formula  system  theory  remark  calculated E$_{LUMO}$ − E$_{HOMO}$ of the thin slab before the step (surface states counted) [eV]  energy of the slab's highest occupied state with respect to vacuum prior to reaction [eV]  energy of the slab's lowest unoccupied state relative to the vacuum level before reaction [eV]  calculated thin-slab band gap with surface states for the activated complex [eV]  calculated HOMO–LUMO gap of the thin slab after reaction (including surface states, any gaseous by-product removed) [eV]  E$_{HOMO}$ (slab, vs. vacuum, after reaction, any gas product removed) [eV]
Si(111), with one OH on each top Si atom  reaction O-H* + InMe3 → O-InMe2* + CH4 (first ligand exchange), 1.15 nm² surface cell  HSE06-D3(BJ)//r2SCAN+rVV10  its k-points omit Γ, so the gap may be too wide  1.74  -4.91  -3.17  1.73  1.72  -4.82